DFT results

According to GGA-PBEsol, layered lithium cobalt dioxide (space group R-3m) (biaxially strained by -1.5% in the (11-20) plane) (remark: doubtful) has a hole conductivity effective mass (directional harmonic mean) of 4.029 m0.
According to LDA, Na2O (space group Pnma) (+1% uniaxial strain along [100]) (remark: doubtful) has a hole conductivity effective mass (directional harmonic mean) of 0.974 m0.